Q: What does PBEsol ΔSCF on r2SCAN+rVV10 geometries give for an O atom (bonded to H and C; donating an H bond to N, donating an H bond to O) of intact adsorbed acetylacetone (enol) on aminated m-HfO₂(001) surface with bridging NH₂ and bridging OH coverages of 3.8 and 3.8 nm⁻², respectively (coverage 0.95 per nm²) (remark: its lab check passed, but had no case like this; the surface is metastable, as it has a lower form; at best metastable, as a reacted form is lower)?
A: The O 1s binding energy (referenced to the vacuum level of the adsorbate-free surface, calibrated to one measured line) is 538.54 eV and the ΔE_B(O 1s) relative to the substrate line is 3.72 eV.

Q: What does HSE06 ΔSCF on r2SCAN+rVV10 geometries give for a surface O atom (bonded to H and Ga, and to Si of the adsorbate; donating an H bond to O; 0.2 Å above the adsorbate-free surface's top heavy atom) beside the adsorbed product of the step O-H* + Si2Cl6 → O-Si(SiCl3)Cl2* + HCl (SiCl3 = trichlorosilyl) on OH-terminated β-Ga₂O₃(010) with 5.8 terminal and 5.8 bridging hydroxyls per nm² (coverage 0.73 per nm²) (remark: its lab check passed, but had no case like this; the product may have lower forms)?
A: The O 1s binding energy (referenced to the vacuum level of the adsorbate-free surface, calibrated to one measured line) is 537.22 eV and the ΔE_B(O 1s) relative to the substrate line is 1.47 eV.